Calculated properties

AsCeMnO₅ (C2/c, monoclinic) by r²SCAN+U => volume per atom 17 A^3/atom
Cl₂F₇Rb (P1̄, triclinic) by r2SCAN meta-GGA => average Bader charge of Rb 0.94 e, average Bader charge of Cl 1.27 e, average Bader charge of F -0.50 e
HfNb₃Ta₄ (P4/mmm, tetragonal) by r2SCAN meta-GGA => hyperbolic window width 0.00 eV, average interband dielectric loss factor ε″ over the 800–2500 nm band 27
Cu₅Mg₆Ni (Immm, orthorhombic) by r2SCAN meta-GGA => average Bader charge of Mg 1.55 e, average Bader charge of Ni -1.79 e, average Bader charge of Cu -1.51 e